Calculated properties

ordered Zr0.5Ti0.5Al in P4/mmm, #123 by DFT-r2SCAN => volume 17.7 Å³ per atom
Rh2Nb in P63/mmc, #194 by DFT-HSE06 => lowest optical phonon at the zone centre (negative if imaginary) -50.42 cm⁻¹
PdSiS3 in C2/m, #12 by rVV10 => electron effective mass 0.49 electron masses
BaSeS in Cmcm by rev-vdW-DF2 => electron effective mass 0.73 electron masses
In2GaAlP3Bi in Cm, #8 by DFT (LDA) => lowest optical phonon at the zone centre (negative if imaginary) 50.48 cm⁻¹
Ti3Pt in Pm-3n by revTPSS => density of states within about 0.2 eV of the Fermi level 1.245 states/eV per atom
tantalum in Im-3m, #229, -0.5% (111) biaxial strain by r²SCAN+SOC => resistivity times mean free path, ρλ (in the basal plane) 4.360 10⁻¹⁶ Ω m², resistivity times mean free path, ρλ (along c) 4.324 10⁻¹⁶ Ω m², energy relative to the unstrained cell 0.922 meV/atom, mean in-plane stress, positive in tension -1.527 GPa
Sn2PdAg5 in I4/mmm, #139 by optB88-vdW => density of states within about 0.4 eV of the Fermi level 0.348 states/eV per atom